Simulation summary

Within r2SCAN + spin-orbit coupling, electrons in MgHgSi2P4 (space group I-4) is found to have a S at carrier concentration 1e+18 cm⁻³ and T = 300 K of -402 μV/K, a S at carrier concentration 1e+19 cm⁻³ and T = 300 K of -214 μV/K, a S at carrier concentration 1e+20 cm⁻³ and T = 300 K of -100 μV/K and a S at carrier concentration 1e+21 cm⁻³ and T = 300 K of -43 μV/K.
Holes in Ag₂AlBO₄ (space group I4̄, no. 82) was studied in HSE06 + spin-orbit coupling (remark: The holes are so heavy that they may hop rather than move in bands, which the calculation assumes), where its S at carrier concentration 1e+18 cm⁻³ and T = 300 K equals 822 μV/K, its S at carrier concentration 1e+19 cm⁻³ and T = 300 K equals 623 μV/K, its S at carrier concentration 1e+20 cm⁻³ and T = 300 K equals 425 μV/K and its S at carrier concentration 1e+21 cm⁻³ and T = 300 K equals 227 μV/K.
Within HSE06 + spin-orbit coupling, CB electrons in thallium bismuth telluride (space group R3̄m, no. 166) is found to have a S at carrier concentration 1e+18 cm⁻³ and T = 300 K of -48 μV/K, a S at carrier concentration 1e+19 cm⁻³ and T = 300 K of -161 μV/K and a S at carrier concentration 1e+20 cm⁻³ and T = 300 K of -70 μV/K.
Holes in BaZrWO₆ (space group P3̄1c, no. 163) was studied in r2SCAN + spin-orbit coupling, where its S at carrier concentration 1e+18 cm⁻³ and T = 300 K equals 537 μV/K, its S at carrier concentration 1e+19 cm⁻³ and T = 300 K equals 341 μV/K, its S at carrier concentration 1e+20 cm⁻³ and T = 300 K equals 168 μV/K and its S at carrier concentration 1e+21 cm⁻³ and T = 300 K equals 85 μV/K.
Holes in calcium pyrotantalate (space group Cmc2₁, no. 36) was studied in HSE06 + spin-orbit coupling, where its S at carrier concentration 1e+18 cm⁻³ and T = 300 K equals 681 μV/K, its S at carrier concentration 1e+19 cm⁻³ and T = 300 K equals 483 μV/K, its S at carrier concentration 1e+20 cm⁻³ and T = 300 K equals 290 μV/K and its S at carrier concentration 1e+21 cm⁻³ and T = 300 K equals 116 μV/K.
Within HSE06 + spin-orbit coupling, holes in Zn₂Ti₃O₈ (space group C2/m, no. 12) is found to have a S at carrier concentration 1e+18 cm⁻³ and T = 300 K of 672 μV/K, a S at carrier concentration 1e+19 cm⁻³ and T = 300 K of 474 μV/K, a S at carrier concentration 1e+20 cm⁻³ and T = 300 K of 283 μV/K and a S at carrier concentration 1e+21 cm⁻³ and T = 300 K of 129 μV/K.
Within HSE06 + spin-orbit coupling, CB electrons in elpasolite cesium sodium bismuth chloride is found to have a S at carrier concentration 1e+18 cm⁻³ and T = 300 K of -564 μV/K, a S at carrier concentration 1e+19 cm⁻³ and T = 300 K of -368 μV/K, a S at carrier concentration 1e+20 cm⁻³ and T = 300 K of -191 μV/K and a S at carrier concentration 1e+21 cm⁻³ and T = 300 K of -84 μV/K.
Within HSE06 + spin-orbit coupling, holes in KMnO4 (space group Pnma) (remark: The holes are so heavy that they may hop rather than move in bands, which the calculation assumes) is found to have a S at carrier concentration 1e+18 cm⁻³ and T = 300 K of 739 μV/K, a S at carrier concentration 1e+19 cm⁻³ and T = 300 K of 541 μV/K, a S at carrier concentration 1e+20 cm⁻³ and T = 300 K of 343 μV/K and a S at carrier concentration 1e+21 cm⁻³ and T = 300 K of 150 μV/K.
Electrons in K2B12H12 (space group Fm-3) was studied in r2SCAN + spin-orbit coupling, where its S at carrier concentration 1e+18 cm⁻³ and T = 300 K equals -420 μV/K, its S at carrier concentration 1e+19 cm⁻³ and T = 300 K equals -228 μV/K and its S at carrier concentration 1e+20 cm⁻³ and T = 300 K equals -77 μV/K.
CB electrons in nalipoite (NaLi₂PO₄) was studied in r2SCAN + spin-orbit coupling, where its S at carrier concentration 1e+18 cm⁻³ and T = 300 K equals -421 μV/K, its S at carrier concentration 1e+19 cm⁻³ and T = 300 K equals -229 μV/K and its S at carrier concentration 1e+20 cm⁻³ and T = 300 K equals -77 μV/K.
Electrons in Cd3ZnS4 (space group P-43m) was studied in r2SCAN + spin-orbit coupling, where its S at carrier concentration 1e+18 cm⁻³ and T = 300 K equals -266 μV/K, its S at carrier concentration 1e+19 cm⁻³ and T = 300 K equals -102 μV/K and its S at carrier concentration 1e+20 cm⁻³ and T = 300 K equals -27 μV/K.
Within r2SCAN + spin-orbit coupling, holes in AgNb3O8 (space group Ibam) is found to have a S at carrier concentration 1e+18 cm⁻³ and T = 300 K of 722 μV/K, a S at carrier concentration 1e+19 cm⁻³ and T = 300 K of 524 μV/K, a S at carrier concentration 1e+20 cm⁻³ and T = 300 K of 327 μV/K and a S at carrier concentration 1e+21 cm⁻³ and T = 300 K of 144 μV/K.
Within HSE06 + spin-orbit coupling, holes in CuBe₂GaSe₄ (space group I4̄2m, no. 121) is found to have a S at carrier concentration 1e+18 cm⁻³ and T = 300 K of 438 μV/K, a S at carrier concentration 1e+19 cm⁻³ and T = 300 K of 258 μV/K, a S at carrier concentration 1e+20 cm⁻³ and T = 300 K of 135 μV/K and a S at carrier concentration 1e+21 cm⁻³ and T = 300 K of 52 μV/K.
Within r2SCAN + spin-orbit coupling, CB electrons in GaSe₂ (space group P1, no. 1) (remark: The undoped crystal's own electrons and holes change the coefficient by 10 μV/K or more up to 10¹⁸ per cm³ at 900 K, and the second set's often at heavier doping and lower temperature too. Those values hang on the gap, and on giving electrons and holes the same relaxation time. r2SCAN usually makes a gap too narrow. HSE06 gives these bands a gap of 1.57 eV) is found to have a S at carrier concentration 1e+18 cm⁻³ and T = 300 K of -501 μV/K, a S at carrier concentration 1e+19 cm⁻³ and T = 300 K of -308 μV/K, a S at carrier concentration 1e+20 cm⁻³ and T = 300 K of -140 μV/K and a S at carrier concentration 1e+21 cm⁻³ and T = 300 K of -47 μV/K.
Within HSE06 + spin-orbit coupling, holes in CdZnSeS (space group P3m1, no. 156) is found to have a S at carrier concentration 1e+18 cm⁻³ and T = 300 K of 456 μV/K, a S at carrier concentration 1e+19 cm⁻³ and T = 300 K of 269 μV/K, a S at carrier concentration 1e+20 cm⁻³ and T = 300 K of 133 μV/K and a S at carrier concentration 1e+21 cm⁻³ and T = 300 K of 48 μV/K.
Within r2SCAN + spin-orbit coupling, holes in BiZn₂VO₆ (space group P1̄, no. 2) is found to have a S at carrier concentration 1e+18 cm⁻³ and T = 300 K of 708 μV/K, a S at carrier concentration 1e+19 cm⁻³ and T = 300 K of 510 μV/K, a S at carrier concentration 1e+20 cm⁻³ and T = 300 K of 315 μV/K and a S at carrier concentration 1e+21 cm⁻³ and T = 300 K of 148 μV/K.